Computed values

[transition-state theory with Eckart tunneling on r2SCAN-D4//ωB97X-D3(BJ)] gas-phase reaction HfCp2Cl2 + SiF(OH)(OSiH3)2 → Hf(OSiF(OSiH3)2)Cp2Cl + HCl, second reactant: a molecular model of a silanol beside a fluoride; surface modeled: silica (remark: not checked against measurements; overstated, as the saddle lies below the reactants): log10 rate constant (cm3 molecule-1 s-1, 100 °C, high-P limit) = -18.0, log10 rate constant (cm3 molecule-1 s-1, 200 °C, high-P limit) = -18.0, log10 rate constant (cm3 molecule-1 s-1, 300 °C, high-P limit) = -18.0, log10 rate constant (cm3 molecule-1 s-1, 400 °C, high-P limit) = -17.9
[GGA-PBEsol] wurtzite AlN with Sc on 25% of the cation sites, with the dopants confined to every second basal plane, stress-free, Al36Sc12N48 cell, uniform polarization reversal through the layered hexagonal structure (remark: the same calculation in r2SCAN+rVV10 missed its lab check; real films switch at far lower fields): forward intrinsic coercive field (maximum-slope estimate from the switching path) = 16.3 MV/cm, ideal coercive field from the steepest point of the switching energy profile, backward = 16.2 MV/cm
[r2SCAN+rVV10] BCl3/Ru(0001), clean surface, molecular adsorption, coverage 0.99 nm⁻² (remark: this method missed its lab check; at best metastable, as a reacted form is lower in r2SCAN+rVV10): electronic adsorption energy ΔE_ads, exothermic negative = -1.97 eV
[r²SCAN] an extra Mo atom in amorphous GeO2, charge +1, mean over cells' lowest sites (remark: a learned potential made the glass): Mo Bader charge = 2.59 e, net spin magnetization = 1 Bohr magnetons
[r2SCAN+rVV10//rev-vdW-DF2] elementary step Ir(CH2CHCHCH2)* + O* → Ir(CH2CHCCH2)* + OH* on Ir(211) (remark: this method puts whole depositions too far uphill): reaction energy for separately adsorbed reactants and products = 0.34 eV
[HSE] 4H-carborundum in P63mc, phosphorus-oxygen pair (P_Si–O_i), 4H polytype, charge 0, spin 1/2, on the hexagonal site of Si, about Cs symmetry, nucleus: C with 1 P at 1.83 Å and 3 Si at 1.84 to 1.90 Å, 1.83 Å from the atom with the most spin (remark: this charge is never the stable one): principal ¹³C hyperfine coupling constant of smallest magnitude = 59.9 MHz, intermediate-magnitude principal value of the ¹³C hyperfine tensor = 59.9 MHz, principal ¹³C hyperfine coupling constant of largest magnitude = 77.7 MHz, part of the ¹³C hyperfine constant a_iso due to core-electron spin polarization = -4.62 MHz
[rev-vdW-DF2//r2SCAN+rVV10] initially bare Mo(110), after adsorbing 10.7 Br per nm², removal of one surface atom as MoBr(g), 0.84 nm² cell (remark: not checked against measurements; an upper bound): removal energy of the most easily removed site found, with surface species providing any ligands = 6.27 eV
[r2SCAN+rVV10//rev-vdW-DF2] cleavage reaction CCCC(a) → 2 C2(a) at the Ru/Si-terminated RuSi(110) surface (structure type CsCl) (remark: not checked against measurements; the surface itself rearranges): reaction energy for separately adsorbed reactants and products = 0.39 eV
[r²SCAN] m-phase HfO2 (P21/c) with a cerium content of 6.25% of all cations, σ = 0, single SQS configuration, Hf30Ce2O64 (remark: not checked against measurements): mean electronic dielectric constant = 4.68
[r²SCAN] w-GaN:Fe with Fe at 8.33% of cation sites, no applied stress, one SQS realization with cell contents Ga44Fe4N48, uniformly poled (one domain) (remark: not checked against measurements): piezoelectric stress constant e33 = 0.72 C/m², piezoelectric stress constant e31 = -0.39 C/m², piezoelectric stress constant e15 = -0.26 C/m², clamped-film piezoelectric coefficient e31,f = -0.58 C/m²
[r2SCAN+SOC + Boltzmann transport with a constant mean free path] RhSn2 intermetallic in Cmce, r2SCAN-relaxed structure, b < c < a (remark: the same calculation in r2SCAN missed its lab check; so anisotropic that a polycrystal's value can lie far from the mean): initial slope dρ_H/dB of the ordinary Hall resistivity for B ∥ a at 295 K (negative if electron-like) = -1.46 ×10⁻¹⁰ m³/C, ordinary R_H at 295 K (H ∥ b, low-field limit, negative if electron-like) = 11.5 ×10⁻¹⁰ m³/C, R_H (ordinary, B → 0, B ∥ c, T = 295 K, negative if electron-like) = 8.08 ×10⁻¹⁰ m³/C, directional mean of the ordinary Hall coefficient for ω_cτ ≪ 1 at 295 K (R_H < 0 for electrons) = 6.04 ×10⁻¹⁰ m³/C
[r2SCAN-D4/SMD//B3LYP-D4 with no outer waters] displacement of H2O from [In(NH3)2(H2O)4]³⁺ by NH3 to form [In(NH3)3(H2O)3]³⁺ in aqueous solution (remark: the same calculation in ωB97M-V/SMD missed its lab check; the method's mean absolute error on like measurements is 8.8 log units): decadic logarithm of the complexation constant at 25 °C = 7.1
[rev-vdW-DF2//r2SCAN+rVV10] germanium (100)-(2×1) surface passivated with one OH and one H per dimer, OH groups in a line on one side of the dimer row, reaction O-H* + HfCl4 → O-HfCl3* + HCl (first ligand exchange), 1.28 nm² surface cell (remark: not checked against measurements): reactant adsorption energy (negative if bound) = -1.42 eV, energy of the separated products relative to the separated reactants = -0.58 eV, pre-desorption reaction energy, from separated reactants to adsorbed products = -0.69 eV, desorption energy E_des (gaseous product) = 0.11 eV
[HSE06 on r2SCAN+rVV10 geometries] antipolar orthorhombic (Pbca) Hf0.5Zr0.5O2 with Y on 6.25% of the cation sites, Sc on 6.25% of the cation sites and compensating vacancies on 3.12% of the O sites, stress-free, one quasi-random Hf14Zr14Y2Sc2O62 cell (remark: not checked against measurements; the polar phase is strongly distorted): highest occupied state relative to that of the ferroelectric Pca2_1 phase (anion alignment) = -0.08 eV, conduction band minimum relative to that of the polar Pca21 phase (aligned at the anions) = -0.23 eV
[r2SCAN-D4//ωB97X-D3(BJ)] gaseous RuBr2, name: ruthenium dibromide (remark: not checked against measurements; a ground state's spin is unsure): adiabatic ionization energy = 9.03 eV
[r2SCAN on r2SCAN+rVV10 geometries] a-SiCN:H with 39 at.% H (modeled as Si36N22C28H54), reaction Si-C + H2O → Si-OH + H-C of one molecule with one Si-C bond, mean value for 3 representative bonds (remark: barely checked against measurements; the glass is a bond-switching model; probably about 0.2 eV too low, to judge by coupled cluster on molecules): relative TS energy ΔE_TS (w.r.t. the gas-phase reactant and guest-free glass) = 2.49 eV, activation barrier ΔE‡ referenced to the molecule's most stable precursor state at the bond = 2.67 eV
[vdW-DF2] 1,2,4-triazole adsorbed on bare TiN(100), coverage 0.86 per nm², intact: shortest adsorbate–surface N–Ti distance = 2.31 Å
[r2SCAN with semicore states] a-InGaZnO4 model prepared by cooling at 3 K/ps, O atom (bonded to 3 In and 1 Zn at 2.07 to 2.25 Å), melt-quench model no. 3, without defects (remark: such values missed their lab check; a learned potential made the glass): ¹⁷O QCC (C_Q) = -1.73 MHz
[r²SCAN] Al2La intermetallic in Fd-3m, oxygen interstitial (O_i) (remark: not checked against measurements): relative formation energy of O (most stable site = 0) under extreme Al-rich conditions, at which a native defect forms at no energy cost = 0.00 eV, relative formation energy of O (most stable site = 0) under extreme La-rich conditions, at which a native defect forms at no energy cost = 0.00 eV, formation energy relative to the most stable O site, at the midpoint of the chemical potential range = 0.00 eV
[r2SCAN-D4//ωB97X-D3(BJ)] the gas-phase dissociative electron attachment e⁻ + WO2(OEt)2 → WO2(OEt)⁻ + OEt (remark: not checked against measurements; a structure keeps a stray imaginary mode): thermochemical threshold E_th(0 K) = 2.71 eV
[r2SCAN+rVV10] amorphous Al2O3 with 7.2 OH per nm², F atom (bonded to Xe) of intact adsorbed XeF2, coverage 0.90 per nm² (remark: one small patch, and a learned potential made the glass; the surface is metastable, as it has a lower form; at best metastable, as a reacted form is lower): interatomic distance between bonded F and Xe atoms = 1.95 Å, height relative to the topmost heavy atom of the surface before adsorption = 1.5 Å
[B2GP-PLYP-D3(BJ)//ωB97X-D3(BJ)] the gas-phase dissociative ionization e⁻ + Cu(hfac)(vtms) → Cu(vtms) + hfac⁺ (rearranged) + 2 e⁻, hfac: hexafluoroacetylacetonato, vtms: vinyltrimethylsilane (remark: not checked against measurements): thermochemical threshold E_th(0 K) = 15.48 eV
[transition-state theory on HSE06-D3(BJ)//r2SCAN+rVV10] amorphous MoO3 with 4.1 OH per nm² (a model of molybdenum's native oxide), reaction O-H* + Mo(NtBu)2(NMe2)2 → O-Mo(NtBu)2(NMe2)* + HNMe2 (Mo(NtBu)2(NMe2)2 = bis(tert-butylimido)bis(dimethylamido)molybdenum), 1.46 nm² cell, gas at 10 Pa (remark: r2SCAN+rVV10 missed its lab check on sticking probabilities; an upper limit; no saddle was found; one patch of a glass that a learned potential made): log10 of the fraction of impinging molecules that react at 250 °C = 0.0
[ωB97M-V without VV10//ωB97X-D3(BJ)] gaseous Ta(SiH3)Cl4, name: tetrachloro(silyl)tantalum (remark: not checked against measurements): mean static electronic polarisability = 19.7 Å^3
[ωB97M(2)//PBE0-D3(BJ)] gas-phase reaction In(OiPr)3 + H2S → In(OiPr)2(SH) + iPrOH (remark: not checked against measurements; the reactants first form a complex; the barrier from the reactants' complex may be much higher): apparent enthalpy barrier of the single step at 298 K, relative to infinitely separated reactants = -40.1 kJ mol⁻¹
[r2SCAN+rVV10] Nb2O5 with an amorphous structure, one Ar atom, in the ring of 7 Nb and 7 O forming one cell's limiting constriction, whose centre lies 1.86 Å from the nearest atom of the undistorted network, shortest contact 2.46 Å for Ar···O (remark: not checked against measurements; a learned potential made the glass; bonds of the glass change): permeation energy barrier ΔE_perm (top of the easiest pathway through the glass, with the free gas as zero) = 2.29 eV, E_a for diffusion (highest transition state on the easiest route through the glass vs. the most stable site) = 2.47 eV, ΔZPE (permeation barrier) = 0.03 eV
[GGA-PBEsol] polar orthorhombic (Pca21) ZrO2 with Ti on 18.8% of the cation sites, stress-free, one quasi-random Zr26Ti6O64 cell, uniform polarization reversal through the tetragonal structure (remark: not checked against measurements): polarization reversal barrier = 31.2 meV per formula unit, energy difference between the reversed and initial states at fixed dopant positions = -1.4 meV per formula unit, half the switched polarization along c = 52.0 μC cm⁻²
[r2SCAN+rVV10] organosilicate glass (SiCOH) with CH3/Si = 1 (Si22C22O33H66 model), reaction Si-CH3 + HF → Si-F + CH4 of one molecule with one Si-CH3 bond, after reaction at one Si–C bond (1.86 Å) chosen for its low-lying transition state, where the attacked Si had 2 O and 2 C neighbors and the leaving C had 3 H and 1 Si, at 110°, 111° and 112° to the bond (remark: the glass is a bond-switching model): Si–F distance (attacked atom to the molecule's F) = 1.61 Å
[HSE] α-quartz silicon(IV) oxide in P3221, oxygen–silicon divacancy (VO–VSi), charge +1, spin 1/2, about C1 symmetry, nucleus: O with 1 O at 1.32 Å and 1 Si at 1.90 Å, part of the defect and with the most spin (remark: this charge is never the stable one): ¹⁷O isotropic hyperfine coupling constant = -54.2 MHz, axial component of the ¹⁷O hyperfine tensor, (A∥ − A_iso)/2 = -89.0 MHz, electric quadrupole interaction constant eQV_zz/h of O-17 = -13.8 MHz, η = 0.85, ∫(ρ↑ − ρ↓) dV over the atom's Voronoi cell = 0.495 electrons, atomic s spin population ρ_s (PAW sphere) = 0.010 electrons
[r2SCAN + Landauer transport] hcp Ru(0001) / about 15 Å of melt-quenched TaN / hcp Ru(0001) junction, lowest-energy of 3 small samples, layers listed bottom to top, close-packed rows parallel (remark: this method missed its lab check on sharp joins of pure metals; a learned potential made the glass): area-specific resistance = 8.17 fΩ m², mean probability of electron backscattering at the interface = 93.3 %, Landauer G/A = 0.1141 ×10¹⁵ S/m²
[CCSD(T)//ωB97X-D3(BJ)] gas-phase ion-pair formation e⁻ + AcOEt → CH3CHOC(O)CH3⁺ + H⁻ + e⁻, parent molecule: ethyl acetate (remark: not checked against measurements): thermochemical threshold E_th(0 K) = 10.06 eV
[HSE06 + Boltzmann transport with a constant relaxation time] ZrSi2-type hafnium disilicide, relaxed using the r2SCAN functional, c the shortest axis and b the longest (remark: the same calculation in r2SCAN missed its lab check on Hall coefficients for a constant mean free path; so anisotropic that a polycrystal's value can lie far from the mean): initial slope dρ_H/dB of the ordinary Hall resistivity for B ∥ a at 295 K (negative if electron-like) = -16.9 ×10⁻¹⁰ m³/C, ordinary R_H at 295 K (H ∥ b, low-field limit, negative if electron-like) = -1.86 ×10⁻¹⁰ m³/C, R_H (ordinary, B → 0, B ∥ c, T = 295 K, negative if electron-like) = -20.1 ×10⁻¹⁰ m³/C, directional mean of the ordinary Hall coefficient for ω_cτ ≪ 1 at 295 K (R_H < 0 for electrons) = -13.0 ×10⁻¹⁰ m³/C